Simulation summary

According to r2SCAN+rVV10, initially bare WO3(001) (monoclinic phase) + 0.9 HF/nm² adsorbed (periodic surface cell, 1.08 nm² in area) (remark: from a provisional projection) has an average H–F ICOHP of added H bonded to 1 F of -8.33 eV and a mean BO(H–F) by ICOBI, added H bonded to 1 F of 0.56.